{"compound": "SnTiCa2O6", "space_group": "#25", "method": "PBE", "hole effective mass (harmonic mean over directions) [mₑ]": 1.634}
{"compound": "trigonal Se", "method": "GLLB-SC", "hole effective mass (harmonic mean over directions) [mₑ]": 0.411, "experimental value": "hole mass 1.4 m_e (trigonal, density-of-states)"}
{"compound": "double perovskite TaScBa2O6", "method": "PBE", "hole effective mass (harmonic mean over directions) [mₑ]": 1.327}
{"compound": "MgZn5O6", "space_group": "P3m1", "system": "-2% biaxial strain in the (0001) plane", "method": "PBE", "hole effective mass (harmonic mean over directions) [mₑ]": 0.686}
{"compound": "8H-SiC", "space_group": "#186", "system": "+3% (10-10) biaxial strain", "method": "LDA", "hole effective mass (harmonic mean over directions) [mₑ]": 0.599, "experimental value": "unstrained SiC (phase not stated): hole mass 1 m_e"}
{"compound": "LiNaClBr", "space_group": "#160", "system": "-0.75% uniaxial deformation along [0001]", "method": "MS2", "remark": "doubtful", "hole effective mass (harmonic mean over directions) [mₑ]": 1.109}
{"compound": "Na2O6BrCl", "space_group": "#8", "method": "PBE", "remark": "doubtful", "hole effective mass (harmonic mean over directions) [mₑ]": 2.671}
{"compound": "WMoSe4", "space_group": "P-6m2", "system": "+1% biaxial strain in the (0001) plane", "method": "r²SCAN+D3(BJ)", "hole effective mass (harmonic mean over directions) [mₑ]": 0.814, "energy relative to the unstrained structure [meV per atom]": 3.078, "direction-averaged in-plane stress σip (positive for tension) [GPa]": 2.366}
{"compound": "ZrHf3O8", "space_group": "#115", "method": "PBEsol", "remark": "doubtful", "hole effective mass (harmonic mean over directions) [mₑ]": 1.197}
{"compound": "Sc2YLaO6", "space_group": "#155", "method": "PBEsol", "hole effective mass (harmonic mean over directions) [mₑ]": 0.794}
{"compound": "BAl2N3", "space_group": "#186", "method": "AM05", "hole effective mass (harmonic mean over directions) [mₑ]": 0.795}
{"compound": "SnZrPb2Se6", "space_group": "#8", "method": "r2SCAN", "hole effective mass (harmonic mean over directions) [mₑ]": 1.122}
{"compound": "rhombohedral BaTiO3", "space_group": "R3m", "system": "+3% uniaxial strain along [0001]", "method": "PW91", "remark": "doubtful", "hole effective mass (harmonic mean over directions) [mₑ]": 1.230}
{"compound": "Ga3AlP4", "space_group": "#215", "method": "PBE", "hole effective mass (harmonic mean over directions) [mₑ]": 0.234}
{"compound": "TiZrSr2O6", "space_group": "#123", "method": "PBEsol", "remark": "doubtful", "hole effective mass (harmonic mean over directions) [mₑ]": 1.262}
{"compound": "MgCdZnO3", "space_group": "P3m1", "system": "+1.5% uniaxial strain along [1-100]", "method": "WC", "remark": "doubtful", "hole effective mass (harmonic mean over directions) [mₑ]": 1.097}